Within r²SCAN on HSE06 geometries, the Ge–C complex (Ge_C–C_i) in carbon (C) (space group #227) (charge +1, spin 1/2, about C1 symmetry, nucleus: C with 3 C at 1.52 Å and 1 Ge at 1.81 Å, 4.12 Å from the atom with the most spin) (remark: in a test radical the isotropic part was over 25% off the all-electron value) is found to have an isotropic ¹³C hyperfine coupling a of 15.9 MHz and an axial ¹³C hyperfine coupling b (A∥ = a + 2b) of 2.86 MHz.
Within r2SCAN, an O atom (bonded to 1 In, 1 Ga and 2 Zn; 2.98 Å from the defect) at an O vacancy with one H 2.6 Å away (charge -1; as H on metal; the missing O was bonded to 3 In and 1 Zn; the metals nearest to the vacant site are In at 1.8 Å, Zn at 2.3 Å, In at 2.3 Å, In at 2.6 Å and Zn at 2.8 Å) in a-InGaZnO (In:Ga:Zn = 2:1:3) (remark: not checked against measurements; a learned potential made the glass; it may ionize in a larger cell; metals trap two of the electrons, and in HSE06 such forms are almost never as stable as charge +1; without the cell's charged background, about 0.2 eV higher per unit of positive charge; with the core hole its sign may differ) is found to have an initial-state O 1s binding-energy shift (relative to its element's mean in the defect-free film) of 0.17 eV and an initial-state O 1s binding-energy shift (relative to the same atom without the defect) of -0.27 eV.
germanium(II) telluride (GeTe) (space group #160) (polar rhombohedral structure, in uniaxial strain normal to (0001), lateral lattice held) was studied in r2SCAN, where its volume change (at 1.2% tensile strain) equals 1.2 %, its volume change (at 3% tensile strain) equals 3.0 %, its volume change (at 6% tensile strain) equals 6.0 %, its volume change (at 9% tensile strain) equals 9.0 %, its volume change (at 12% tensile strain) equals 12.0 % and its volume change (at 13.5% tensile strain) equals 13.5 %.
Within RPBE//r²SCAN+rVV10, the ligand transfer F* + Ga(NMe2)3 → NMe2* + GaF(NMe2)2, which hands NMe2 to a top Ga atom (originally bonded to 5 F) on GaF3(01-12) surface at its five-coordinated site (2.01 nm^2 surface supercell) (remark: not checked against measurements; other bonds change too) is found to have a reaction energy (from the separated reactants to the separated products) of -0.02 eV and a desorption energy of the gaseous product of 0.10 eV.
Within r²SCAN+rVV10 + harmonic transition-state theory on rescaled r²SCAN geometries and vibrations, O migration by the interstitial mechanism in Re (space group P63/mmc) (in the slowest direction, within the (001) plane) (remark: the same calculation in r2SCAN missed its lab check on diffusivities; reaching this path from the most stable site may cost more) is found to have a log10 of the diffusivity in m²/s (100 °C) of -26.6, a log10 of the diffusivity in m²/s (400 °C) of -17.5, a log10 of the diffusivity in m²/s (800 °C) of -13.2, an activation energy of diffusion (Arrhenius slope at 400 °C) of 1.52 eV and a log10 of the diffusion prefactor D0 in m²/s (400 °C) of -6.1.
Mo(PF3)2 surface species on a Mo5Si3(110) slab with silicon termination was studied in optB88-vdW//rev-vdW-DF2 (remark: the same calculation in rev-vdW-DF2 missed its lab check), where its formation energy (against Mo(s), HF(g), PH3(g) and H2(g)) equals -4.67 eV.
Within LAK on r²SCAN geometries, an O atom (bonded to 3 Ga and 1 Zn; 3.07 Å from the defect) at an O vacancy holding one H (charge +1; as H on metal; the missing O was bonded to 1 Ga and 3 Zn; nearest metals Zn at 1.9 Å, Zn at 1.9 Å, Ga at 2.4 Å, Zn at 3.0 Å and Ga at 3.4 Å) in a-InGaZnO (In:Ga:Zn = 1:3:2) (remark: such values missed their lab check; a learned potential made the glass) is found to have a quadrupole coupling C_Q of ¹⁷O of 2.24 MHz.
Co(EtCp)2 adsorbed on Co/Si-terminated CoSi2(110) was studied in RPBE//rev-vdW-DF2 (remark: the same calculation in rev-vdW-DF2 missed its lab check), where its adsorption energy (negative if bound) equals -0.47 eV and its formation energy (against Co(s), CH4(g) and H2(g)) equals 16.10 eV.
Ti replacing Al (Ti_Al) in luzonite-type Ga0.75Al0.25As (ordered phase of the alloy) was studied in r2SCAN, where its distance from the Ti atom to its nearest neighbour, As (charge +1) equals 2.48 Å, its displacement of the Ti atom from the lattice site (charge +1) equals 0.01 Å, its distance from the Ti atom to its nearest neighbour, As (charge 0) equals 2.52 Å, its displacement of the Ti atom from the lattice site (charge 0) equals 0.01 Å, its distance from the Ti atom to its nearest neighbour, As (charge -1) equals 2.53 Å and its displacement of the Ti atom from the lattice site (charge -1) equals 0.00 Å.
the gas-phase reaction Pt(PF3)3 → Pt(PF3)2 + PF3 was studied in a collision-limit estimate on ωB97M(2)//PBE0-D3(BJ) (remark: not checked against measurements), where its log10 of an upper bound on the high-pressure rate constant in s⁻¹ (200 °C) equals 4.4, its log10 of an upper bound on the high-pressure rate constant in s⁻¹ (300 °C) equals 6.9 and its log10 of an upper bound on the high-pressure rate constant in s⁻¹ (400 °C) equals 8.7.
The ligand transfer F* + TiCl4 → Cl* + TiFCl3, which hands Cl to a top Hf atom (originally bonded to 5 F and 3 O; already with 2 Cl in place of as many F; already 2.8 Å from its original site) on fluorinated m-HfO2(-111), F areal density 18.3 × 10¹⁴ cm⁻² (1.31 nm^2 surface supercell) was studied in rev-vdW-DF2//r²SCAN+rVV10 (remark: r2SCAN+rVV10 missed its lab check on barriers; a higher saddle may lie on the way; a ligand has nearly transferred in the adsorbed state; a lower path may exist; the barrier may be largely the molecule's release from another site; the starting surface has a lower form; the surface is metastable, as it has a lower form), where its activation barrier (from the adsorbed state) equals 1.40 eV.
Within r²SCAN-D4//ωB97X-D3(BJ), the gas-phase dissociative electron attachment e⁻ + GaCl2(hfac) → GaCl2⁻ + hfac (hfac: hexafluoroacetylacetonato) (remark: not checked against measurements) is found to have a thermochemical threshold energy at 0 K of 1.38 eV.
A Zn atom (neighbours O at 1.93, 1.94 and 2.06 Å; H at 1.74 Å; nearest metal Zn at 2.85 Å; 1.74 Å from the defect) at interstitial H (charge -1; as H on metal; nearest metals Zn at 1.7 Å, In at 1.9 Å, Zn at 2.8 Å, Zn at 3.0 Å and Zn at 3.4 Å) in amorphous In-Zn mixed oxide with a molar In-to-Zn ratio of 2:1 was studied in r2SCAN (remark: not checked against measurements; a learned potential made the glass; usually not the lowest form at this charge; includes a lasting rearrangement of the glass; without the cell's charged background, about 0.2 eV higher per unit of positive charge; with the core hole its sign may differ), where its initial-state Zn 1s binding-energy shift (relative to its element's mean in the defect-free film) equals 0.73 eV and its initial-state Zn 1s binding-energy shift (relative to the same atom without the defect) equals 0.48 eV.
Within HSE06, H-decorated O vacancy near the interface of amorphous Al2O3 on amorphous InGaZn4O7 (d_int = 0.4 Å (in a-Al2O3, from interface #2)) (remark: one site in one model; the defect moves or rebonds away from this site; the passivant doesn't stay bonded at the defect; includes a wider rearrangement of the stack; not checked against measurements) is found to have a binding energy (positive if bound) relative to a free H atom (charge +1 before and after) of 2.83 eV.
Within PBEsol ΔSCF on r²SCAN+rVV10 geometries, a Cl atom (in Cl4Ta; bonded to Ta, and to Ti of the surface; one of 4 alike) of the adsorbed product of the step TaCl5 → TaCl4* + Cl* on pristine TiN (100) facet (areal coverage of 0.86 per square nanometer) (remark: its lab check passed, but had no case like this; the product may have lower forms) is found to have a core-level Cl 2p3/2 binding energy (from the Fermi level, calibrated to one measured line) of 199.46 eV.
Na migration by the vacancy mechanism in IrO2 (space group P42/mnm) (on Ir's site, paired with a vacancy of Ir) was studied in r2SCAN (remark: a structure wasn't relaxed in its final electronic state), where its Bader charge of Na (at the transition state) equals 0.86 e, its magnetic moment of Na (at the transition state) equals 0 μB, its relaxation volume (at the transition state) equals 3.6 Å³ and its shortest Na-O distance (at the transition state) equals 2.01 Å.
an As_2O≡Ga• centre near the interface of Al2O3 on cation-terminated In0.5Ga0.5As(001) (0.5 Å into the In0.5Ga0.5As from interface 1, the upper cation-terminated (001) face of In0.5Ga0.5As against Al2O3, total charge 0, reaction: Ga• + HF → Ga-F + H) was studied in HISS (remark: one path at one site in one model; an end point may not be fully relaxed; not checked against measurements), where its reaction energy from separated reactants to separated products equals 0.58 eV.
Within r2SCAN, an O atom (bonded to 3 Ga; 2.54 Å from the defect) at an O vacancy (charge +2; the missing O was bonded to 3 Ga; nearest metals Ga at 1.4 Å, Ga at 2.0 Å, Ga at 2.3 Å, Ga at 2.7 Å and Ga at 3.3 Å) in amorphous Ga2O3 (remark: not checked against measurements; a learned potential made the glass; without the cell's charged background, about 0.2 eV higher per unit of positive charge; with the core hole its sign may differ) is found to have an initial-state O 1s binding-energy shift (relative to its element's mean in the defect-free film) of -0.25 eV and an initial-state O 1s binding-energy shift (relative to the same atom without the defect) of -0.09 eV.
a 2-atom W cluster on H-terminated Ru(0001), H in fcc sites at full monolayer coverage (minimum-energy geometry found, adsorbate–surface reaction allowed) was studied in PBEsol (remark: the same calculation in r2SCAN+rVV10 missed its lab check; it reacts with the surface, and a lower structure may well be missing), where its binding energy per atom against isolated adatoms (positive if bound) equals 0.74 eV.
a parallel bilayer of GaSe-type InS on SnSe2 sliding from AbC AbbA to AbC BccB stacking (stacking written from the bottom layer up, anion sites capitalized, lattice mismatch fully accommodated by strain) was studied in LDA (remark: not checked against measurements; the LDA lacks long-range dispersion), where its interlayer binding energy (in AbC AbbA stacking) equals 10.96 meV/Å².
The Ru interstitial (Ru_i) in 4H-carborundum (space group #186) (total magnetic moment 1 μB for q = -1 and 0 μB for q = -2) was studied in r2SCAN, where its mass-weighted displacement ΔQ between the charge states (-1/-2) equals 2.95 amu^½ Å and its largest displacement of an atom between the charge states (-1/-2) equals 0.33 Å.
Within ωB97M-V/SMD//B3LYP-D4, the second intermediate in the aqueous cleavage of the Si-O bond of SiF-O at a corner of the prism Si6O9, on the edge between its two triangles, whose other corners bear H (a cluster model of SiO2) by HF (3 further explicit waters, etchant at 1 mol/L, associative path; at this point: adduct) is found to have a Si-O Wiberg bond order (bond to the leaving group) of 0.59, an intrinsic atomic orbital charge on the central Si of 1.91 e and an intrinsic atomic orbital charge on the leaving O of -1.01 e.
InAlP2 (P-4m2) with C on 3.12% of the In sites (3.4×10²⁰ cm⁻³) (ordered alloy, periodic array of neutral dopants, at the undoped r2SCAN lattice, site symmetry m, no spin-orbit coupling) was studied in r2SCAN (remark: not checked against measurements; another form is close in energy, and other methods may prefer it), where its magnetic moment per dopant equals 1 μB, its magnetic moment on C equals 0.36 μB and its magnetic moment on C's neighbors equals 0.04 μB.
Within TASK on r²SCAN+rVV10 geometries, (001)-oriented polar orthorhombic HfO2 (space group Pca2_1) between short-circuited titanium-terminated TiN(111) electrodes (8 cation planes thick, rock-salt TiN strained to fit the film, abrupt single-domain model, polarization counted from cubic fluorite, with 1/2 O removed and 1/2 N added for each outermost cation at its top interface, polarized away from the top interface) (remark: the same calculation in HSE06 missed its lab check) is found to have an electron barrier (interface that the polarization points away from) of 1.94 eV, an electron barrier (interface that the polarization points toward) of 1.66 eV, a hole barrier (interface that the polarization points away from) of 3.90 eV and a hole barrier (interface that the polarization points toward) of 4.18 eV.